Compound	Symmetry	Theory	Density [g/cm³]	Mean distance to the nearest neighbour [Å]	Lattice constant a [Å]	Lattice constant c [Å]	Mean distance from the Se site to its 4 nearest neighbours [Å]
rhombohedral Mg2HgZnSe4	R3m, no. 160	r²SCAN	5.000	2.543	4.197	41.17	2.573